DFT results

3-fold coordinated V_O with neighboring Nb and Si in HfO₂ for Δμ(O) = −3.4 eV / VASP (PBEsol, Makov-Payne) (remark: Fermi level 2 eV below the conduction edge) / E^f 2.40 eV